Computed values

Crystal; Space group; System; Functional; Remark; Result
HfSiO4; I41/amd, tetragonal; nickel replacing hafnium, charge -2, spin 1, about C2v symmetry, nucleus: O with 1 Si at 1.61 Å, 1 Ni at 2.07 Å and 1 Hf at 2.18 Å, 2.07 Å from the atom with the most spin, mean of 2 alike; r2SCAN on HSE06 geometries; in a test radical the isotropic part was over 25% off the all-electron value; "isotropic ¹⁷O hyperfine coupling a -25.4 MHz; axial ¹⁷O hyperfine coupling b (A∥ = a + 2b) -3.64 MHz"
sublimation In2(C5H10N)2(Me)4(s) → In2(C5H10N)2(Me)4(g) (C5H10N has SMILES [NH-]C1CCCC1); -; molecular crystal, space group P21, hypothetical packing copied from the Al analogue; rev-vdW-DF2; "this method missed its lab check on differences between like compounds; the real compound may be bridged, and far less volatile"; change in zero-point energy on sublimation -5.1 kJ/mol
α-cristobalite SiO2(101) with 4.9 single silanols per nm²; -; "band of the C-C stretch of CH bonded to two C and Hf (mixed with the bend of CH bonded to two C and Hf; the higher in wavenumber of 2 such; 4 modes per cell) at the reacting site after the step O-Hf(C5H5)2Cl* + H2O → O-Hf(C5H5)2(OH)* + HCl (earlier: HfCp2Cl2 binds at O-H and loses Cl as HCl), 1.6 nm² cell"; rev-vdW-DF2; "not checked against measurements; the product may have lower forms"; infrared intensity (per cell, field normal to the surface) 0.7 km/mol
clean mixed-dimer GaP(001)-(2×4) surface; -; neutral As atom on P's site, 2.36 nm² simulation cell; ωB97M-V//r2SCAN+rVV10; r2SCAN+rVV10 missed its lab check; "segregation energy from the seventh atomic layer to the top atomic layer (negative if favourable) -0.31 eV; segregation energy from the seventh atomic layer to the third atomic layer (negative if favourable) -0.15 eV; segregation energy from the seventh atomic layer to the fifth atomic layer (negative if favourable) -0.06 eV"
loss of SiH3 from adsorbed SiH3CH3, giving CH3* and SiH3*, on Si-terminated TaSi2(10-12) already carrying 3.9 N(CH3)2 per nm²; -; periodic surface cell of 1.53 square nanometres; harmonic transition-state theory on optB88-vdW//rev-vdW-DF2; "the same calculation in rev-vdW-DF2 missed its lab check on clean surfaces' barriers; the surface itself rearranges; the layer rearranges into a higher form than its reference, and a lower one may exist; only an estimate, as no saddle converged"; log10 of the backward rate constant in s⁻¹ (300 °C, per site at unit coverages) -7.2
elementary step *SiHI3 → *SiHI2 + *I on the Si/Ti-terminated (131) facet of TiSi2 (C54 structure, a < b < c); -; -; rev-vdW-DF2; "this method missed its lab check; it probably has a faster way to split; further bonds break past the saddle"; "activation barrier from the adsorbed reactant 0.03 eV; energy of the transition state relative to the gas-phase reactant -2.93 eV"
aqueous-phase [Ru(CH2N5)(OH)(H2O)4]; -; "octahedral, singlet, ligand bound by 1 ring N; ligand, in any protonation state: 5-aminotetrazolate"; ωB97M-V/SMD//B3LYP-D4 with no outer waters; -; "HOMO energy -7.224 eV; LUMO energy (may be a diffuse state) 0.614 eV; continuum solvation energy -179.7 kJ/mol; dipole moment 10.36 D"
hydroxylated m-HfO2(-111) slab carrying 2.3 terminal OH and 2.3 bridging OH groups per square nanometre; -; "reaction O-H* + O-GaMe2* → (O)2GaMe* + CH4 (later ligand exchange; following O-H* + GaMe3 → O-GaMe2* + CH4; the grafted Ga is bonded to one O and one OH of the surface), computational cell spanning 1.31 nm^2"; rev-vdW-DF2//r2SCAN+rVV10; not checked against measurements; "reaction energy (to the separated products) 0.47 eV; reaction energy (to the adsorbed products, before desorption) 0.27 eV; desorption energy of the gaseous product 0.21 eV"